Calculated properties

crystal & system & theory & result \\
\hline
[WO2Cl2(OH)2]2- (solvent: water) & singlet state, distorted octahedral geometry & ωB97M-V/SMD//B3LYP-D4 with no outer waters & HOMO eigenvalue -9.245 eV; E(LUMO) (may correspond to a diffuse state) 0.825 eV; continuum solvation energy -778.3 kJ mol⁻¹; dipole moment in the center-of-mass frame 1.49 D \\
SiF4(OH)⁻ (aq) & trigonal-bipyramidal geometry, singlet state & ωB97M-V/SMD//B3LYP-D4 with no outer waters & HOMO eigenvalue -11.785 eV; E(LUMO) (may correspond to a diffuse state) 0.856 eV; continuum solvation energy -237.4 kJ mol⁻¹; dipole moment in the center-of-mass frame 2.30 D \\
aqueous [Ni(OH)(H2O)5]⁺ & octahedral, triplet & ωB97M-V/SMD//B3LYP-D4 with no outer waters & HOMO eigenvalue -9.616 eV; E(LUMO) (may correspond to a diffuse state) 0.473 eV; continuum solvation energy -354.4 kJ mol⁻¹; dipole moment in the center-of-mass frame 6.05 D \\
neutral complex [Cu(HPO4)(H2O)4] in water & square pyramidal, doublet, ligand bound by 1 phosphoryl O, protonated at phosphoryl O; ligand, in any protonation state: phosphate & ωB97M-V/SMD//B3LYP-D4 with no outer waters & HOMO eigenvalue -9.799 eV; E(LUMO) (may correspond to a diffuse state) -0.738 eV; continuum solvation energy -274.6 kJ mol⁻¹; dipole magnitude 19.86 D \\
[Cd(H2O)7]²⁺(aq) & capped trigonal prismatic, singlet & ωB97M-V/SMD//B3LYP-D4 with no outer waters & HOMO eigenvalue -11.826 eV; E(LUMO) (may correspond to a diffuse state) 0.205 eV; continuum solvation energy -905.4 kJ mol⁻¹; dipole moment in the center-of-mass frame 5.00 D \\
neutral complex [NbOF(OH)2(H2O)2] in water & singlet state, distorted octahedral geometry & ωB97M-V/SMD//B3LYP-D4 with no outer waters & HOMO eigenvalue -11.122 eV; E(LUMO) (may correspond to a diffuse state) 0.624 eV; continuum solvation energy -148.2 kJ mol⁻¹; dipole magnitude 12.32 D \\
aqueous [Ta(C7H3NO4)(OH)3(H2O)] & pentagonal bipyramidal, singlet, ligand bound by 2 carboxyl O and 1 ring N; ligand, in any protonation state: dipicolinate & ωB97M-V/SMD//B3LYP-D4 with no outer waters & HOMO eigenvalue -10.377 eV; E(LUMO) (may correspond to a diffuse state) -0.380 eV; continuum solvation energy -137.4 kJ mol⁻¹; dipole magnitude 5.33 D \\
[Zr(H2PO4)(OH)(H2O)6]²⁺(aq) & dodecahedral, singlet, ligand bound by 1 phosphoryl O, protonated at phosphoryl O ×2; ligand, in any protonation state: phosphate & ωB97M-V/SMD//B3LYP-D4 with no outer waters & HOMO eigenvalue -11.204 eV; E(LUMO) (may correspond to a diffuse state) 0.336 eV; continuum solvation energy -1079.6 kJ mol⁻¹; dipole moment in the center-of-mass frame 24.41 D \\
[Fe(OH)4]2- (solvent: water) & tetrahedral, quintet & ωB97M-V/SMD//B3LYP-D4 with no outer waters & HOMO eigenvalue -6.784 eV; E(LUMO) (may correspond to a diffuse state) 0.907 eV; continuum solvation energy -957.5 kJ mol⁻¹; dipole moment in the center-of-mass frame 3.61 D \\
Cd(C6H5O7)(H2O)5⁻ (aq) & capped trigonal prismatic, singlet, ligand bound by 1 alcohol OH and 1 carboxyl O, protonated at coordinated alcohol O; ligand, in any protonation state: citrate & ωB97M-V/SMD//B3LYP-D4 with no outer waters & HOMO eigenvalue -9.525 eV; E(LUMO) (may correspond to a diffuse state) 0.532 eV; continuum solvation energy -481.1 kJ mol⁻¹; dipole moment in the center-of-mass frame 24.45 D \\
AgCl(OH)⁻ (aq) & linear complex, total spin 0 & ωB97M-V/SMD//B3LYP-D4 with no outer waters & HOMO eigenvalue -9.192 eV; E(LUMO) (may correspond to a diffuse state) 0.735 eV; continuum solvation energy -244.4 kJ mol⁻¹; dipole moment in the center-of-mass frame 1.81 D \\
aqueous C6H5O⁻ & singlet; ligand, in any protonation state: phenolate & ωB97M-V/SMD//B3LYP-D4 with no outer waters & HOMO eigenvalue -7.288 eV; E(LUMO) (may correspond to a diffuse state) 1.332 eV; continuum solvation energy -264.6 kJ mol⁻¹; dipole moment in the center-of-mass frame 8.32 D \\
aqueous [In(C2H6O2)(H2O)5]³⁺ & octahedral, singlet, ligand bound by 1 alcohol OH, protonated at alcohol O and coordinated alcohol O; ligand, in any protonation state: ethylene glycol & ωB97M-V/SMD//B3LYP-D4 with no outer waters & HOMO eigenvalue -11.266 eV; E(LUMO) (may correspond to a diffuse state) -0.164 eV; continuum solvation energy -1829.7 kJ mol⁻¹; dipole moment in the center-of-mass frame 0.76 D \\
Ta(O2)2(OH)2(H2O)⁻ (aq) & distorted pentagonal bipyramidal, singlet, ligand bound by 4 O; ligand, in any protonation state: peroxide & ωB97M-V/SMD//B3LYP-D4 with no outer waters & HOMO eigenvalue -9.110 eV; E(LUMO) (may correspond to a diffuse state) 0.859 eV; continuum solvation energy -337.9 kJ mol⁻¹; dipole moment in the center-of-mass frame 7.53 D \\
[Ru(C3H4N2)(H2O)5]²⁺(aq) & octahedral, singlet, ligand bound by 1 ring N, protonated at ring N; ligand, in any protonation state: pyrazole & ωB97M-V/SMD//B3LYP-D4 with no outer waters & HOMO eigenvalue -8.144 eV; E(LUMO) (may correspond to a diffuse state) 0.381 eV; continuum solvation energy -847.7 kJ mol⁻¹; dipole moment in the center-of-mass frame 9.28 D \\
[Ru(NCS)(H2O)5]²⁺(aq) & octahedral, doublet, ligand bound by 1 N; ligand, in any protonation state: thiocyanate & ωB97M-V/SMD//B3LYP-D4 with no outer waters & HOMO eigenvalue -8.832 eV; E(LUMO) (may correspond to a diffuse state) -2.023 eV; dipole moment in the center-of-mass frame 21.57 D \\